r²SCAN gives an O atom (bonded to 3 Ga; 3.77 Å from the defect) at an O vacancy holding one H (charge +1; as H on metal; the missing O was bonded to 3 Ga; nearest metals Ga at 1.7 Å, Ga at 1.9 Å, Ga at 2.8 Å, Ga at 2.9 Å and Ga at 3.2 Å) in non-crystalline Ga2O3 (remark: such values missed their lab check; a learned potential made the glass) an electric quadrupole coupling constant C_Q of the O-17 nucleus of 4.91 MHz and an EFG tensor asymmetry of 0.43. LAK on r²SCAN geometries gives an O atom (bonded to 1 In, 1 Ga and 1 Zn; 3.75 Å from the defect) at interstitial H (charge +1; as a hydroxyl; nearest metals Zn at 2.3 Å, Zn at 2.4 Å, Zn at 2.5 Å, Ga at 2.6 Å and In at 2.9 Å) in a-InGaZnO4 (cooling rate 3 K/ps) (remark: such values missed their lab check; a learned potential made the glass; includes a lasting rearrangement of the glass) an electric quadrupole coupling constant C_Q of the O-17 nucleus of 4.75 MHz. LAK on r²SCAN geometries predicts that an O atom (bonded to 3 Ga and 1 Zn; 2.61 Å from the defect) at an O vacancy (charge 0; the missing O was bonded to 2 Ga and 1 Zn; nearest metals Ga at 1.6 Å, Zn at 1.7 Å, Ga at 2.2 Å, Ga at 2.6 Å and In at 3.3 Å) in amorphous InGaZnO_x (In/Ga/Zn molar ratio 1/4/1) (remark: such values missed their lab check; a learned potential made the glass) has an electric quadrupole coupling constant C_Q of the O-17 nucleus of -2.77 MHz. HSE06 on r²SCAN geometries gives an O atom (bonded to 2 Ga and 1 Zn; 3.94 Å from the defect) at interstitial H (charge +1; as a hydroxyl; nearest metals Ga at 2.5 Å, Ga at 2.5 Å, Ga at 2.8 Å, Zn at 3.1 Å and Zn at 3.3 Å) in amorphous Ga-Zn oxide (Ga:Zn = 5:1) (remark: such values missed their lab check; a learned potential made the glass) an electric quadrupole coupling constant C_Q of the O-17 nucleus of 6.70 MHz. r²SCAN gives an O atom (bonded to 1 In and 2 Ga; to 2 In and 2 Ga without the defect; 2.51 Å from the defect) at an O vacancy (charge +2; the missing O was bonded to 1 In and 2 Ga; nearest metals Ga at 2.4 Å, In at 2.5 Å, Ga at 2.5 Å, In at 3.1 Å and Ga at 3.6 Å) in amorphous In-Ga oxide (In:Ga = 1:2) (remark: such values missed their lab check; a learned potential made the glass; includes a lasting rearrangement of the glass) an electric quadrupole coupling constant C_Q of the O-17 nucleus of 5.36 MHz and an EFG tensor asymmetry of 0.27. LAK on r²SCAN geometries predicts that an O atom (bonded to 1 In and 3 Zn at 1.89 to 2.27 Å) in amorphous InGaZnO_x (In/Ga/Zn molar ratio 2/1/3) (defect-free, quenched sample 3) (remark: such values missed their lab check; a learned potential made the glass) has an electric quadrupole coupling constant C_Q of the O-17 nucleus of 1.74 MHz. HSE06 on r²SCAN geometries predicts that an O atom (bonded to 1 In, 1 Ga and 2 Zn; to 1 In, 1 Ga and 1 Zn without the defect; 3.96 Å from the defect) at interstitial H (charge +1; as a hydroxyl; nearest metals Ga at 2.3 Å, In at 2.6 Å, In at 2.7 Å, In at 2.9 Å and In at 2.9 Å) in amorphous InGaZnO_x (In/Ga/Zn molar ratio 2/3/1) (remark: such values missed their lab check; a learned potential made the glass) has an electric quadrupole coupling constant C_Q of the O-17 nucleus of -2.51 MHz. LAK on r²SCAN geometries predicts that an O atom (bonded to 3 In and 1 Zn; 2.82 Å from the defect) at interstitial H (charge +1; as a hydroxyl; nearest metals Ga at 2.5 Å, In at 2.6 Å, In at 2.8 Å, In at 3.1 Å and In at 3.3 Å) in amorphous In-Ga-Zn oxide (In:Ga:Zn = 3:2:1) (remark: such values missed their lab check; a learned potential made the glass) has an electric quadrupole coupling constant C_Q of the O-17 nucleus of -2.33 MHz. LAK on r²SCAN geometries gives an O atom (bonded to 1 In and 3 Zn at 1.95 to 2.27 Å) in amorphous In-Zn oxide (In:Zn = 1:2) (defect-free, quenched sample 3) (remark: such values missed their lab check; a learned potential made the glass) an electric quadrupole coupling constant C_Q of the O-17 nucleus of -2.28 MHz. HSE06 on r²SCAN geometries predicts that an O atom (bonded to 2 In and 1 Ga; 3.98 Å from the defect) at interstitial H (charge -1; as a hydroxyl; nearest metals Ga at 2.6 Å, Ga at 2.7 Å, In at 2.7 Å, In at 2.8 Å and In at 3.2 Å) in amorphous InGaZnO_x (In/Ga/Zn molar ratio 3/1/1) (remark: such values missed their lab check; a learned potential made the glass; metals trap two of the electrons, and in HSE06 such forms are almost never as stable as charge +1) has an electric quadrupole coupling constant C_Q of the O-17 nucleus of 6.11 MHz. LAK on r²SCAN geometries predicts that an O atom (bonded to 1 Ga and 2 Zn; to 1 In, 1 Ga and 1 Zn without the defect; 2.75 Å from the defect) at an O vacancy holding one H (charge -1; as H on metal; the missing O was bonded to 2 In and 2 Zn; nearest metals Zn at 1.8 Å, In at 1.9 Å, In at 1.9 Å, Zn at 2.5 Å and Zn at 3.1 Å) in amorphous InGaZnO_x (In/Ga/Zn molar ratio 5/1/6) (remark: such values missed their lab check; a learned potential made the glass; the structure isn't a minimum in HSE06; metals trap two of the electrons, and in HSE06 such forms are almost never as stable as charge +1) has an electric quadrupole coupling constant C_Q of the O-17 nucleus of 2.27 MHz. LAK on r²SCAN geometries gives an O atom (bonded to 1 In, 1 Ga and 2 Zn; to 1 In, 2 Ga and 1 Zn without the defect; 1.65 Å from the defect) at an O vacancy (charge +2; the missing O was bonded to 1 Ga and 3 Zn; nearest metals Zn at 2.0 Å, Zn at 2.0 Å, Ga at 2.2 Å, Zn at 2.8 Å and Ga at 3.0 Å) in amorphous InGaZnO_x (In/Ga/Zn molar ratio 1/3/6) (remark: such values missed their lab check; a learned potential made the glass; includes a lasting rearrangement of the glass) an electric quadrupole coupling constant C_Q of the O-17 nucleus of 3.77 MHz. LAK on r²SCAN geometries predicts that an O atom (bonded to 4 In at 2.17 to 2.29 Å) in amorphous In-Zn oxide (In:Zn = 5:1) (defect-free, quenched sample 4) (remark: such values missed their lab check; a learned potential made the glass) has an electric quadrupole coupling constant C_Q of the O-17 nucleus of 2.55 MHz. HSE06 on r²SCAN geometries predicts that an O atom (bonded to 3 In; to 4 In without the defect; 2.66 Å from the defect) at an O vacancy holding one H (charge -1; as H on metal; the missing O was bonded to 3 In and 1 Ga; nearest metals In at 1.9 Å, In at 2.0 Å, Ga at 2.1 Å, In at 2.7 Å and Ga at 3.7 Å) in amorphous oxide of In and Ga in the atomic ratio 3:1 (remark: such values missed their lab check; a learned potential made the glass; it may ionize in a larger cell; metals trap two of the electrons, and in HSE06 such forms are almost never as stable as charge +1) has an electric quadrupole coupling constant C_Q of the O-17 nucleus of 7.09 MHz. r²SCAN gives an O atom (bonded to 2 In and 2 Zn; 2.73 Å from the defect) at interstitial H (charge -1; as H on metal; nearest metals Zn at 1.7 Å, Zn at 1.8 Å, Zn at 2.8 Å, Zn at 3.0 Å and In at 3.0 Å) in amorphous InGaZnO_x (In/Ga/Zn molar ratio 1/1/2) (remark: such values missed their lab check; a learned potential made the glass; usually not the lowest form at this charge) an electric quadrupole coupling constant C_Q of the O-17 nucleus of -2.37 MHz and an EFG tensor asymmetry of 0.87. HSE06 on r²SCAN geometries predicts that an O atom (bonded to 2 Ga and 1 Zn; to 2 Ga and 2 Zn without the defect; 1.68 Å from the defect) at an O vacancy holding one H (charge -1; as H on metal; the missing O was bonded to 1 Ga and 2 Zn; nearest metals Zn at 1.5 Å, Zn at 2.1 Å, Ga at 2.7 Å, Ga at 2.9 Å and Ga at 3.4 Å) in amorphous oxide of Ga and Zn in the atomic ratio 1:1 (remark: such values missed their lab check; a learned potential made the glass; metals trap two of the electrons) has an electric quadrupole coupling constant C_Q of the O-17 nucleus of 4.81 MHz.